Calculated properties

transition-state theory on ωB97M-V//r²SCAN+rVV10 with a CCSD(T) cluster correction gives the reaction SiH4(g) + Cl* → H* + SiH3Cl(g) (exchange with a surface group; the two bonds swap partners) at a surface Si atom on Si(110):Cl (1.25 nm² supercell) (remark: not checked against measurements; includes the strain of a crowded layer) a base-10 logarithm of the per-site rate (s⁻¹, per free site) of barrier crossing from the gas at 1 Torr and 400 °C of -15.0, a base-10 logarithm of the per-site rate (s⁻¹, per free site) of barrier crossing from the gas at 1 Torr and 600 °C of -11.0, a base-10 logarithm of the per-site rate (s⁻¹, per free site) of barrier crossing from the gas at 1 Torr and 800 °C of -8.4 and a base-10 logarithm of the per-site rate (s⁻¹, per free site) of barrier crossing from the gas at 1 Torr and 1000 °C of -6.6.

transition-state theory on HSE06-D3(BJ)//r²SCAN+rVV10 gives the etch step (*O)2SiF2 + COF2(g) → (*O)SiF3 + *OCOF (COF2 breaking the Si-O back bond) on low-quartz SiO2 (0001) surface covered with geminal silanols at 9.7 OH groups per nm² (cell area 1.44 nm²) (remark: r2SCAN+rVV10 missed its lab check on barriers) a log10 reaction rate (s⁻¹ per free site, from gas, 1 Torr, 25 °C) of -42.1, a log10 reaction rate (s⁻¹ per free site, from gas, 1 Torr, 250 °C) of -24.2, a log10 reaction rate (s⁻¹ per free site, from gas, 1 Torr, 600 °C) of -14.6, a log10 of the rate constant in s⁻¹ for passage from the adsorbed state through the TS at 25 °C of -36.5, a log10 of the rate constant in s⁻¹ for passage from the adsorbed state through the TS at 250 °C of -16.4 and a log10 of the rate constant in s⁻¹ for passage from the adsorbed state through the TS at 600 °C of -5.8.